First-principles data

1. CH3CH2OH adsorbed on Mo(110) precovered with 8.0 Cl per nm², 1.12 nm² cell: optB88-vdW//rev-vdW-DF2 (remark: the same calculation in rev-vdW-DF2 missed its lab check on clean surfaces) E<sub>ads</sub> (negative if bound) -0.70 eV, adsorption energy penalty vs. the clean surface (positive = weaker binding) 0.26 eV
2. adsorbed (CH3)2NNH2 on Ru(0001) with preadsorbed CO at 9.8 per nm², 1.02 nm² cell: RPBE//rev-vdW-DF2 (remark: the same calculation in rev-vdW-DF2 missed its lab check on clean surfaces; the layer rearranges into a higher form than its reference, and a lower one may exist) E<sub>ads</sub> (negative if bound) 0.85 eV, adsorption energy penalty vs. the clean surface (positive = weaker binding) 1.34 eV